Simulation summary

According to r2SCAN, CaBi2PdO6 in R3 has a highest figure of merit for piezoelectric energy harvesting of 74.5 GPa.